Simulation summary

o-HfO$_2$ [Pca2$_1$], C substituting for O, C1-symmetric defect at the 4-fold O site, q = -2 by PBEsol at r²SCAN's lattice -> mean separation of the defect's carbon atom from 4 neighbouring hafnium atoms 2.105 Å